Calculated properties

crystal & case & method & remark & log10 of the backward rate constant in s⁻¹ (300 °C, per site at unit coverages) \\
\hline
reaction ZrCp2Cl2* + AlCl3* → ZrCp2Cl* + AlCl4* on Al-terminated D023-ZrAl3(110) & - & harmonic transition-state theory on RPBE//rev-vdW-DF2 & only an estimate, as no saddle converged; further bonds break past the saddle & 8.6 \\
elementary step HCOOH* → HCOO* + H* on I-covered Mo(110) with 5.3 preadsorbed I atoms per nm² & 1.12 nm² cell & harmonic transition-state theory on RPBE//rev-vdW-DF2 & the layer rearranges into a higher form than its reference, and a lower one may exist & 0.7 \\